Simulation summary

Task: estimate the HSE06 result for a Si(Al)-N(O) pair in alpha-Al2O3 (charge -1, spin 1/2, about C1 symmetry, nucleus: O with 3 Al at 1.78 to 1.90 Å, 2.36 Å from the atom with the most spin) (remark: this charge is never the stable one).
Answer: isotropic ¹⁷O hyperfine coupling a -72.5 MHz, axial ¹⁷O hyperfine coupling b (A∥ = a + 2b) -9.56 MHz, quadrupole coupling eQVzz/h of ¹⁷O 2.45 MHz, field-gradient asymmetry η 0.58, net spin on the atom (in its Voronoi cell) 0.071 electrons and net s spin on the atom (in its PAW sphere) 0.008 electrons

Task: estimate the r2SCAN on HSE06 geometries result for Al on Y's site next to Si on Y's site in cubic Y2O3 (space group Ia-3) (charge 0, spin 1/2, on the Y site with 6 O at a mean 2.28 Å and the Y site with 6 O at a mean 2.28 Å, about C1 symmetry, nucleus: O with 4 Y at 2.22 to 2.30 Å, 4.18 Å from the atom with the most spin) (remark: this charge is never the stable one; in a test radical the isotropic part was over 25% off the all-electron value).
Answer: isotropic ¹⁷O hyperfine coupling a -16.3 MHz and axial ¹⁷O hyperfine coupling b (A∥ = a + 2b) -2.99 MHz